Calculated properties

Ca on Al's site next to Zn on Al's site in wurtzite AlN (P63mc) (charge 0, spin 1, about C1 symmetry, nucleus: N with 2 Al at 1.86 Å, 1 Zn at 2.04 Å and 1 Ca at 2.20 Å, 3.8 Å from the atom with the most spin) was studied in DD-PBE0 on HSE06 geometries, where its isotropic hyperfine parameter A_iso of ¹⁴N equals 10.5 MHz, its ¹⁴N anisotropic hyperfine constant b (A∥ = a + 2b) equals 17.0 MHz, its ¹⁴N nuclear quadrupole coupling constant equals 5.39 MHz and its atomic spin population (Voronoi partitioning) equals 0.725 electrons.